Computed values

Q: What does HSE06 on r2SCAN geometries give for an O atom (bonded to 2 In and 1 Ga; 3.76 Å from the defect) at an O vacancy (charge +2; the missing O was bonded to 2 In, 1 Ga and 1 Zn; nearest metals In at 2.3 Å, Zn at 2.5 Å, In at 3.0 Å, Ga at 3.3 Å and Ga at 3.4 Å) in InGaZnO$_4$ (amorphous, quench rate = 270 K/ps) (remark: such values missed their lab check; a learned potential made the glass; includes a lasting rearrangement of the glass)?
A: The ¹⁷O QCC (C_Q) is 5.40 MHz.